Calculated properties

Calculations on NaNbO2 (P63/mmc) with HSE06 hybrid DFT yield a calculated minimum direct band gap of 2.58 eV.

Calculations on Ca4 Ge6 Pd7 (Im-3m, No. 229) with a learned potential, Reuss's bound at 300 K, on a structure that the potential relaxed and DFT didn't yield a Reuss bulk modulus at 300 K from a machine-learning interatomic potential of 83.3 GPa.

With HSE06 hybrid DFT, we obtain for Ga1 In1 Se2 (R3m, No. 160) a calculated minimum direct band gap of 1.27 eV.

With r2SCAN+rVV10, we obtain for As2 Cd1 Li4 (Pmm2, No. 25) a net magnetization of 0.0 μB/atom.